Computed values

When V_Ga close to the interface of amorphous Al₂O₃ deposited on amorphous InGaZnO₄ (d_int = 0.4 Å (in a-InGaZnO₄, from interface #1)) is calculated with HISS (remark: one site in one model; the defect moves or rebonds away from this site; includes a wider rearrangement of the stack; the same calculation in HSE06 missed its lab check), the E(+3/+1) − E_V, with E_V of amorphous InGaZnO₄ is 1.11 eV.
When interstitial H near the interface of amorphous SiO2 on amorphous InGaZnO4 (1.9 Å into the amorphous InGaZnO4 from interface 2, bonded to 1 O at charge +1, bonded to 1 O at charge -1) is calculated with HISS (remark: one site in one model; one charge is only metastable; the glass itself may hold the carrier; the H stays a proton, with its electrons on the stack's own atoms; the same calculation in HSE06 missed its lab check), the E(+1/-1) − E_V, with E_V of amorphous InGaZnO₄ is 3.87 eV.